DFT results

According to r2SCAN, tetragonal BiZrMg (P4/nmm) has a calculated density of 7.36 g/cm^3, a formation energy ΔEcp relative to the most competing phases of -98 meV per atom, a cohesion energy of 3.66 eV per atom and a total density of states (TDOS) at EF of 0.24 per eV per atom. According to r²SCAN+rVV10, rhombohedral K5Br4Cl (R-3m) has a calculated density of 2.69 g/cm^3, a formation energy ΔEcp relative to the most competing phases of 2 meV per atom and a cohesion energy of 3.22 eV per atom. At the r²SCAN+rVV10 level, beta-FeSi2 shows a calculated density of 5.10 g/cm^3, a formation energy ΔEcp relative to the most competing phases of -104 meV per atom and a cohesion energy of 5.16 eV per atom. As measured, FeSi2 (Cmce) has a density of 4.93 g/cm³ (298 K, pycnometric). According to r²SCAN+rVV10, tetragonal SnPbCa2Te4 (P4/mmm) has a calculated density of 5.83 g/cm^3, a formation energy ΔEcp relative to the most competing phases of 9 meV per atom and a cohesion energy of 3.77 eV per atom. At the r2SCAN level, orthorhombic InZr2Y (Cmcm) shows a calculated density of 6.16 g/cm^3, a formation energy ΔEcp relative to the most competing phases of 41 meV per atom, a cohesion energy of 4.78 eV per atom and a total density of states (TDOS) at EF of 0.75 per eV per atom. At the r2SCAN level, trigonal ZnMg2P2 (P3m1) shows a calculated density of 3.21 g/cm^3, a formation energy ΔEcp relative to the most competing phases of 14 meV per atom and a cohesion energy of 2.98 eV per atom. At the r2SCAN level, orthorhombic Ru6MnSi5 (Cmmm) shows a calculated density of 8.89 g/cm^3, a formation energy ΔEcp relative to the most competing phases of 7 meV per atom, a cohesion energy of 5.99 eV per atom and a total density of states (TDOS) at EF of 0.24 per eV per atom. According to r2SCAN, Pr2HoSi2 (P4/mbm) has a calculated density of 6.44 g/cm^3, a formation energy ΔEcp relative to the most competing phases of -15 meV per atom and a total density of states (TDOS) at EF of 0.69 per eV per atom. At the r²SCAN+rVV10 level, AlGeTe (R-3m) shows a calculated density of 4.47 g/cm^3, a formation energy ΔEcp relative to the most competing phases of -36 meV per atom and a cohesion energy of 3.77 eV per atom. At the r²SCAN+U level, GaV3O9 (C2/c) shows a calculated density of 3.12 g/cm^3 and a formation energy ΔEcp relative to the most competing phases of 7 meV per atom. According to r2SCAN, antiperovskite AlCe3C has a calculated density of 6.15 g/cm^3, a formation energy ΔEcp relative to the most competing phases of -17 meV per atom, a cohesion energy of 4.96 eV per atom and a total density of states (TDOS) at EF of 0.82 per eV per atom. At the r2SCAN level, rhombohedral TiRh15Co8S32 (R3m) shows a calculated density of 5.42 g/cm^3, a formation energy ΔEcp relative to the most competing phases of 0 meV per atom, a cohesion energy of 4.56 eV per atom and a total density of states (TDOS) at EF of 0.21 per eV per atom. According to r2SCAN, monoclinic Na2O2·8H2O (C2/c) has a calculated density of 1.64 g/cm^3, a formation energy ΔEcp relative to the most competing phases of 20 meV per atom and a cohesion energy of 3.52 eV per atom. At the r2SCAN level, monoclinic Ta3HoO9 (P2_1/m) shows a calculated density of 8.86 g/cm^3 and a formation energy ΔEcp relative to the most competing phases of 1 meV per atom. At the r²SCAN+D4 level, rhombohedral YB (R-3m) shows a calculated density of 4.85 g/cm^3, a formation energy ΔEcp relative to the most competing phases of 67 meV per atom and a total density of states (TDOS) at EF of 0.83 per eV per atom. At the r2SCAN level, orthorhombic Hf3MgN (Cmcm) shows a calculated density of 10.73 g/cm^3, a formation energy ΔEcp relative to the most competing phases of 99 meV per atom, a cohesion energy of 5.86 eV per atom and a total density of states (TDOS) at EF of 0.52 per eV per atom. According to r²SCAN+rVV10, trigonal CdMg2TeSe2 (P3m1) has a calculated density of 4.24 g/cm^3 and a cohesion energy of 3.19 eV per atom. At the r²SCAN+rVV10 level, spinel Al2CdO4 shows a calculated density of 5.24 g/cm^3, a formation energy ΔEcp relative to the most competing phases of 37 meV per atom and a cohesion energy of 5.63 eV per atom. At the r²SCAN+rVV10 level, monoclinic V3ScO9 (P2_1/m) shows a calculated density of 4.37 g/cm^3, a formation energy ΔEcp relative to the most competing phases of 72 meV per atom and a cohesion energy of 6.18 eV per atom. At the r2SCAN level, Ba4SrAu2O8 (I4/mmm) shows a calculated density of 7.52 g/cm^3, a formation energy ΔEcp relative to the most competing phases of 37 meV per atom and a cohesion energy of 4.71 eV per atom. According to r²SCAN+U, orthorhombic VRb2O3 (Cmcm) has a calculated density of 4.39 g/cm^3 and a formation energy ΔEcp relative to the most competing phases of 20 meV per atom. According to r²SCAN+U, triclinic V4MgO10 (P-1) has a calculated density of 3.52 g/cm^3 and a formation energy ΔEcp relative to the most competing phases of 50 meV per atom. According to r²SCAN+rVV10, orthorhombic ScOI (Pmmn) has a calculated density of 4.52 g/cm^3, a formation energy ΔEcp relative to the most competing phases of 26 meV per atom and a cohesion energy of 5.63 eV per atom. At the r2SCAN level, tetragonal TlPd7Sm8Sb16 (I-4m2) shows a calculated density of 8.69 g/cm^3, a formation energy ΔEcp relative to the most competing phases of 69 meV per atom and a total density of states (TDOS) at EF of 0.51 per eV per atom. At the r2SCAN level, orthorhombic IrNi2 (Cmcm) shows a calculated density of 14.39 g/cm^3, a formation energy ΔEcp relative to the most competing phases of 47 meV per atom, a cohesion energy of 5.44 eV per atom and a total density of states (TDOS) at EF of 1.28 per eV per atom. According to r²SCAN+rVV10, La2Mg5Zn12 (R-3m) has a calculated density of 5.78 g/cm^3, a formation energy ΔEcp relative to the most competing phases of 35 meV per atom, a cohesion energy of 2.21 eV per atom and a total density of states (TDOS) at EF of 0.28 per eV per atom. At the r2SCAN level, tetragonal Sn2CuLa (P4/nmm) shows a calculated density of 7.18 g/cm^3, a formation energy ΔEcp relative to the most competing phases of 105 meV per atom, a cohesion energy of 4.08 eV per atom and a total density of states (TDOS) at EF of 0.60 per eV per atom. At the r²SCAN+rVV10 level, Rb2Zr3Te6 (C2/m) shows a calculated density of 5.27 g/cm^3, a formation energy ΔEcp relative to the most competing phases of -9 meV per atom, a cohesion energy of 4.32 eV per atom and a total density of states (TDOS) at EF of 0.48 per eV per atom. According to r²SCAN+U+rVV10, orthorhombic NiSO4 (Cmcm) has a calculated density of 4.07 g/cm^3 and a formation energy ΔEcp relative to the most competing phases of -118 meV per atom. Experimentally, NiSO4 (Cmcm) has a density of 4.01 g/cm³ (orthorhombic (I), X-ray density, X-ray diffraction). At the r2SCAN level, cubic Zr31FeN32 (Pm-3m) shows a calculated density of 7.20 g/cm^3, a formation energy ΔEcp relative to the most competing phases of 27 meV per atom, a cohesion energy of 7.10 eV per atom and a total density of states (TDOS) at EF of 0.33 per eV per atom. At the r2SCAN level, monoclinic Ir6Ba7O19 (C2/m) shows a calculated density of 8.65 g/cm^3, a formation energy ΔEcp relative to the most competing phases of 1 meV per atom and a cohesion energy of 5.37 eV per atom. According to r2SCAN, hexagonal C40 TiSi2 has a calculated density of 4.12 g/cm^3, a formation energy ΔEcp relative to the most competing phases of 39 meV per atom, a cohesion energy of 5.17 eV per atom and a total density of states (TDOS) at EF of 0.39 per eV per atom. In experiments on TiSi2 (Fddd), the density is 4.043 g/cm³.